Simulation summary

[DFT-PBEsol] tetragonal KMgP (space group P4/nmm, #129): formation energy from the elements = -0.67 eV atom⁻¹
[DFT-PBE] trigonal CuGaS2 (space group P3m1, #156): formation energy from the elements = -0.49 eV atom⁻¹
[DFT-PBE] cubic W6Cr6B (space group Fd-3m, #227): formation energy from the elements = 0.03 eV atom⁻¹
[PET-OMat-S (machine-learned potential)] monoclinic Sn2CdHgTe4 (space group Cm, #8): formation energy from the elements = -0.23 eV atom⁻¹
[DFT-PBE] Ba2ZrTaO6 (space group P4/mmm): formation energy from the elements = -3.07 eV atom⁻¹
[DFT-r2SCAN] orthorhombic BaSrZr2O6 (space group Amm2, #38) (remark: doubtful: it includes the strain energy of another functional's geometry): formation energy from the elements = -3.63 eV atom⁻¹
[SevenNet-0 (machine-learned potential)] triclinic InSbTe3 (space group P-1, #2) (remark: doubtful: it includes the strain energy of another functional's geometry): formation energy from the elements = -0.22 eV atom⁻¹
[optB88-vdW] trigonal ZrSi5C3Ge3 (space group P3m1, #156) (remark: doubtful: it includes the strain energy of another functional's geometry): formation energy from the elements = 0.10 eV atom⁻¹
[DFT-r2SCAN] trigonal Mo2WO9 (space group P-3m1, #164): formation energy from the elements = -2.06 eV atom⁻¹
[DFT-r2SCAN] tetragonal Sr3HfMn2O9 (space group P4/mmm, #123) (remark: not the ground state): formation energy from the elements = -2.95 eV atom⁻¹
[DFT-PBEsol] monoclinic RuCoCu4Al6 (space group P2/m, #10): formation energy from the elements = -0.22 eV atom⁻¹
[revTPSS] cubic MnCd (space group Pm-3m, #221) (remark: doubtful: it includes the strain energy of another functional's geometry): formation energy from the elements = 0.25 eV atom⁻¹
[DFT-PBE] NbMoV2Se8 (space group Pmmm): formation energy from the elements = -0.48 eV atom⁻¹
[DFT-PBE] In2Ga3TiSb6 (space group Pmm2): formation energy from the elements = -0.08 eV atom⁻¹
[DFT-PBE] Cs2NaCl3 (space group P-3m1): formation energy from the elements = -1.92 eV atom⁻¹
[DFT (LDA)] trigonal Li2CuClBr2 (space group P3m1, #156) (remark: doubtful: it includes the strain energy of another functional's geometry): formation energy from the elements = -1.33 eV atom⁻¹
[DFT-PBEsol] orthorhombic In6Ga2Te7S (space group Amm2, #38): formation energy from the elements = -0.30 eV atom⁻¹
[SevenNet-0 (machine-learned potential)] hexagonal AuIn3 (space group P6_3/mmc, #194): formation energy from the elements = -0.07 eV atom⁻¹
[DFT-PBE] monoclinic In2PtBi2 (space group C2/c, #15): formation energy from the elements = -0.19 eV atom⁻¹
[vdW-DF] trigonal Mo2Nb4C3N3 (space group P3m1, #156): formation energy from the elements = -0.74 eV atom⁻¹
[DFT-PBE] BaHfInSi2 (space group Cmmm): formation energy from the elements = -0.24 eV atom⁻¹
[r²SCAN+SOC] monoclinic TaSi3C4 (space group Cm, #8) (remark: doubtful: it includes the strain energy of another functional's geometry): formation energy from the elements = 0.44 eV atom⁻¹
[DFT-PBEsol] rhombohedral PtTe (space group R-3m, #166): formation energy from the elements = -0.35 eV atom⁻¹
[DFT (LDA)] hexagonal WMoP2I2 (space group P-6m2, #187) (remark: doubtful: it includes the strain energy of another functional's geometry): formation energy from the elements = -0.03 eV atom⁻¹
[DFT-PBEsol] tetragonal Ti2Ta2Ir5Ni (space group P4mm, #99): formation energy from the elements = -0.53 eV atom⁻¹
[MACE-MPA-0 (machine-learned potential)] monoclinic Mg2Cd6S3Se5 (space group Cm, #8): formation energy from the elements = -0.80 eV atom⁻¹
[DFT-PBE] rhombohedral Ca2ZrHfO6 (space group R3m, #160): formation energy from the elements = -3.25 eV atom⁻¹
[PBE+D3(BJ)] trigonal HfPt2Se6 (space group P-3m1, #164): formation energy from the elements = -0.69 eV atom⁻¹
[optB88-vdW] orthorhombic Nb2Mo2Ge3Si5 (space group Amm2, #38): formation energy from the elements = -0.15 eV atom⁻¹
[DFT-r2SCAN] rhombohedral Pb2CGe (space group R3m, #160): formation energy from the elements = 0.96 eV atom⁻¹
[DFT-PBE] rhombohedral In2Al5As5Sb2 (space group R3m, #160): formation energy from the elements = -0.31 eV atom⁻¹
[PBE+U] NaMn2Ga3O8 (space group Pmna): formation energy from the elements = -1.99 eV atom⁻¹